First-principles data

* sinoite (disilicon dinitride oxide), vacancy-C pair (V_N–C_N), charge -1, spin 1/2, about C1 symmetry, nucleus: O with 2 Si at 1.62 to 1.64 Å, 1.64 Å from the atom with the most spin: DFT-HSE06 isotropic ¹⁷O hyperfine coupling a -32.0 MHz, axial ¹⁷O hyperfine coupling b (A∥ = a + 2b) -6.61 MHz, quadrupole coupling eQVzz/h of ¹⁷O -5.31 MHz, field-gradient asymmetry η 0.21, net spin on the atom (in its Voronoi cell) 0.041 electrons, net s spin on the atom (in its PAW sphere) 0.004 electrons
* alpha-quartz silica, P-Ge pair (P_Si–Ge_Si), charge 0, spin 1/2, about C1 symmetry, nucleus: O with 1 Si at 1.60 Å and 1 Ge at 1.78 Å, 1.78 Å from the atom with the most spin, the higher in isotropic coupling's size of 2 such: PBEsol on HSE06 geometries (remark: this charge is never the stable one) isotropic ¹⁷O hyperfine coupling a -84.9 MHz, axial ¹⁷O hyperfine coupling b (A∥ = a + 2b) -5.90 MHz, quadrupole coupling eQVzz/h of ¹⁷O -6.07 MHz, net spin on the atom (in its Voronoi cell) 0.043 electrons
* m-hafnium oxide, Ti-on-Hf substitution (Ti_Hf), charge +1, spin 1/2, about C1 symmetry, nucleus: O with 3 Hf at 2.05 to 2.12 Å, 2.73 Å from the atom with the most spin: PBEsol on HSE06 geometries isotropic ¹⁷O hyperfine coupling a -2.03 MHz, axial ¹⁷O hyperfine coupling b (A∥ = a + 2b) -7.48 MHz, quadrupole coupling eQVzz/h of ¹⁷O -0.59 MHz, net spin on the atom (in its Voronoi cell) 0.046 electrons
* α-alumina in R-3c, #167, C-on-O substitution (C_O), charge 0, spin 1, about C2 symmetry, nucleus: O with 4 Al at 1.86 to 1.98 Å, 2.74 Å from the atom with the most spin, mean of 2 alike: DFT-HSE06 isotropic ¹⁷O hyperfine coupling a -12.0 MHz, axial ¹⁷O hyperfine coupling b (A∥ = a + 2b) -3.17 MHz, quadrupole coupling eQVzz/h of ¹⁷O 2.26 MHz, field-gradient asymmetry η 0.45, net spin on the atom (in its Voronoi cell) 0.040 electrons, net s spin on the atom (in its PAW sphere) 0.003 electrons
* wurtzite ZnO in P63mc, N on O's site next to a vacancy of Zn, charge -2, spin 1/2, about Cs symmetry, nucleus: O with 3 Zn at 1.88 Å, 3.64 Å from the atom with the most spin: r²SCAN on HSE06 geometries (remark: in a test radical the isotropic part was over 25% off the all-electron value) isotropic ¹⁷O hyperfine coupling a -1.46 MHz, axial ¹⁷O hyperfine coupling b (A∥ = a + 2b) -1.08 MHz
* anatase TiO2 in I41/amd, vacancy of O next to a vacancy of Ti, charge -1, spin 1/2, about Cs symmetry, nucleus: O with 2 Ti at 1.98 Å, with the most spin: PBEsol on HSE06 geometries (remark: this charge is never the stable one) isotropic ¹⁷O hyperfine coupling a -25.0 MHz, axial ¹⁷O hyperfine coupling b (A∥ = a + 2b) -104 MHz, quadrupole coupling eQVzz/h of ¹⁷O -11.6 MHz, net spin on the atom (in its Voronoi cell) 0.725 electrons
* monoclinic zirconia, interstitial Zr (Zr_i), charge +1, spin 1/2, about C1 symmetry, nucleus: O with 4 Zr at 2.14 to 2.24 Å, 2.16 Å from the atom with the most spin: DFT-HSE06 isotropic ¹⁷O hyperfine coupling a 2.15 MHz, axial ¹⁷O hyperfine coupling b (A∥ = a + 2b) -3.84 MHz, quadrupole coupling eQVzz/h of ¹⁷O 1.16 MHz, field-gradient asymmetry η 0.24, net spin on the atom (in its Voronoi cell) 0.044 electrons, net p spin on the atom (in its PAW sphere) 0.002 electrons
* argutite (germanium dioxide), N-on-O substitution (N_O), charge +2, spin 1/2, about C1 symmetry, nucleus: O with 3 Ge at 1.84 to 1.90 Å, 2.47 Å from the atom with the most spin: r²SCAN on HSE06 geometries (remark: this charge is never the stable one; in a test radical the isotropic part was over 25% off the all-electron value) isotropic ¹⁷O hyperfine coupling a -0.02 MHz, axial ¹⁷O hyperfine coupling b (A∥ = a + 2b) -2.83 MHz